Calculated properties

Q: What does DFT-HSE06 give for CsRbAg6Te4 [C2/m] (uniaxial strain ∥ [001]: +1.6%)?
A: The calculated band gap is 2.72 eV.

Task: estimate the WC result for LaCuSb2O7Cl [P4/mmm] (at 12 GPa) (remark: doubtful: the average over energy may be far from the value at the Fermi level itself, and can even change the other way).
Answer: density of states within about 0.4 eV of the Fermi level 0.256 states/eV per atom

Task: estimate the r²SCAN+rVV10 result for Nb2Ir2GaBi [I-42d] (keeping the Nb2Co2GaBi lattice) (remark: doubtful).
Answer: electron effective mass 0.22 m_e

Q: What does rSCAN give for Y2CoCu [P4/mmm] (remark: not the ground state)?
A: The density of states within about 0.2 eV of the Fermi level is 0.635 states/eV per atom, the mean Fermi velocity is 5.094 10⁵ m/s, the spin polarisation near the Fermi level is 10.39 % and the largest spin moment on one atom is 1.452 μB.